Simulation summary

| Compound | Theory | Remark | 0 K thermochemical limit for the reaction [eV] |
|---|---|---|---|
| the gas-phase dissociative ionization e⁻ + Sc(OAc)3 → Sc(OAc)2 + OAc⁺ (rearranged) + 2 e⁻ | ωB97M-V//ωB97X-D3(BJ) | not checked against measurements | 13.40 |